Calculated properties

Task: estimate the HSE result for the NaRhS2(11-20) surface in P-3m1, No. 164 (9.0 Å film).
Answer: calculated band gap 1.2 eV

Task: estimate the r²SCAN result for S substituting for O (site 2 of 5) in TaTi5O12 in C2/m (1 in 24).
Answer: lattice constant a 8.998 Å, lattice constant b 6.554 Å, lattice constant c 7.393 Å, mean distance from the doped site to its 3 nearest neighbours 2.309 Å and change in volume per atom 3.365 %

Q: What does r2SCAN+D3(BJ) give for the VMoRu(100) surface in P4/nmm, No. 129 (6.0 Å film)?
A: The work function is 3.9 eV.

Task: estimate the HSE result for neutral O in an interstitial position (O_i) in Ag5InF8 in I-4, No. 82 (28-atom cell, from the pure elements) (remark: doubtful: it includes the strain energy of another functional's geometry).
Answer: formation energy 2.9 eV